DFT results

Crystal & Space group & Functional & Volume [Å³ per atom] \\
\hline
Ga$_{3}$AlNAs$_{3}$ & No. 156 & GGA-PBEsol & 19.8 \\
Mg$_{5}$ZnS$_{3}$Se$_{3}$ & No. 146 & GGA-PBEsol & 23.7 \\